## Sr2NiPt3Al4 (space group #115)
r²SCAN results
unsigned quadrupole coupling constant (QCC) of Ni: 10.2 MHz
maximum nickel nuclear quadrupole resonance (NQR) frequency: 5.09 MHz

## Mg2Sn2AsP3 (space group #5)
r²SCAN+rVV10 results
effective hole mass along a direction 12° from the a axis: 0.36 m_e
effective mass of holes in the b direction: 0.64 m_e
hole eff. mass (12° from ab-plane normal): 1.1 m_e